DFT results

Calculations on a sheet of As [Cmce] (3 layers) with optB88-vdW yield an electron affinity χ of 4.28 eV.
Calculations on a 2D sheet of monoclinic ordered WTe1.5S0.5 [Cm] (layer count 1) with r2SCAN+rVV10 yield an electron affinity χ of 3.73 eV.
Calculations on a 2D sheet of rhombohedral PbBr2 (lead bromide) [R-3m] (3L) with HSE06@PBE yield an electron affinity χ of 4.04 eV.
With PBE+D3(BJ), we obtain for a 2D sheet of α-titanium nitride bromide [Pmmn] (2L) an electron affinity χ of 5.62 eV.
Calculations on the rhombohedral PbSnSTe(11-20) surface [R3m] (6.5 Å thin film) with HSE06 yield an electron affinity χ of 3.89 eV.
With HSE06@PBE, we obtain for the trigonal CaBe2CS(11-20) surface [P3m1] (3.4 Å thin film) an electron affinity χ of 1.51 eV.
Calculations on the rhombohedral InGaAsSb(11-20) surface [R3m] (4.4 Å thin film) with PBE yield an electron affinity χ of 3.78 eV.
Calculations on the rhombohedral ordered Cd0.5Zn0.5S(11-20) surface [R3m] (7.9 Å thin film) with HSE06 yield an electron affinity χ of 3.60 eV.
With HSE06@PBE, we obtain for the monoclinic Y2GaAlN4(010) surface [Cm] (5.2 Å thin film) an electron affinity χ of 2.25 eV.
Calculations on a slab model of the (100) surface of Ga2O3 (gallium oxide) (thickness of about 12 Å, with substitution of the outermost Ga by In) with LDA yield an electron affinity χ of 4.71 eV.
With PBE, we obtain for the rhombohedral LuScPt2Bi2(11-20) surface [R3m] (9.3 Å thin film) (remark: doubtful: the k-points may have missed a band edge, or a crossing of bands) an electron affinity χ of 3.73 eV.
Calculations on the trigonal potassium hexafluorogermanate(10-10) surface (19.5 Å thin film) with LDA yield an electron affinity χ of 1.87 eV.
With LDA, we obtain for the rhombohedral ordered Cd0.5Zn0.5O(11-20) surface [R3m] (10.0 Å thin film) an electron affinity χ of 5.32 eV.
With PBE, we obtain for the (11-20) surface of In3AlN4 [P3m1] (8.6 Å film) an electron affinity χ of 4.70 eV.
Calculations on the orthorhombic GeZrO4(010) surface [Cmmm] (13.4 Å thin film) with r2SCAN yield an electron affinity χ of 5.90 eV.
Calculations on a sheet of InS [P-6m2] (1 layer) with LDA yield an electron affinity χ of 4.85 eV.
Calculations on a neutral selenium-on-platinum antisite defect (Se_{Pt}) in a sheet of PtSe2 (platinum diselenide) (supercell size: 36 atoms) with HSE06 yield an electron affinity χ of 4.32 eV.
Calculations on the brookite titanium dioxide(010) surface [Pbca] (4.6 Å thin film) with HSE06 yield an electron affinity χ of 4.12 eV. In experiments on TiO2 (phase not stated), the electron affinity is 4.1 eV.
Calculations on the hexagonal cadmium selenide(11-20) surface (4.3 Å thin film) with HSE06@PBE yield an electron affinity χ of 3.48 eV. When CdSe (wurtzite, P63mc) is measured, the electron affinity is 4.95 eV (300 K).
With PBE+D3, we obtain for the 2H-zinc sulfide(10-10) surface (16.4 Å thin film) an electron affinity χ of 3.63 eV. Experimentally, ZnS (cubic, F-43m) has an electron affinity of 3.9 eV (298 K).
With PBEsol, we obtain for the orthorhombic ordered Ga0.5Al0.5P(010) surface [Pmc2_1] (13.3 Å thin film) an electron affinity χ of 3.92 eV.
Calculations on a 2D sheet of monoclinic Sb6STe8 [C2/m] (2L) with SCAN yield an electron affinity χ of 4.40 eV.
With optB86b-vdW, we obtain for a (001)-oriented surface of cassiterite (tin dioxide) (8.1 Å thin film) an electron affinity χ of 6.16 eV. Measurements on SnO2 (P42/mnm) find an electron affinity of 5 eV.
With PBE+D3(BJ), we obtain for a 2D sheet of 3R-MoSSe [R3m] (4L) (remark: doubtful) an electron affinity χ of 5.72 eV.